A surface Ta atom (bonded to 10 Ta, and to Cl and Al of the adsorbate; 0.1 Å above the adsorbate-free surface's top heavy atom; one of 2 alike) beside the adsorbed product of the step AlCl3 → AlCl2* + Cl* on bare Ta(110) (coverage 0.81 per nm²) was studied in r2SCAN+rVV10 (remark: the product may have lower forms), where its length of the shortest tantalum–tantalum bond equals 2.80 Å, its Ta-Ta bond length (max) equals 3.32 Å, its surface–adsorbate Ta–Cl bond length equals 2.67 Å and its surface–adsorbate Ta–Al bond length equals 3.05 Å.